{"compound": "Nb2Ta4TiHfC8", "space_group": "P-1", "method": "r2SCAN meta-GGA", "Hf–neighbour distance averaged over the 6 closest atoms [angstrom]": 2.265}